DFT results

Formula & Symmetry & Theory & Theoretical energy band gap [eV] \\
\hline
monoclinic zinc tungsten oxide & - & evGW0 & 4.90 \\
BaZr$_2$O$_5$ & #62 & HSE06 & 5.56 \\
YInTe3 & Cmc21 & G0W0 with spin-orbit coupling & 1.50 \\
LaAg$_2$Bi$_2$ & #63 & HSE06 with spin-orbit coupling & 0.00 \\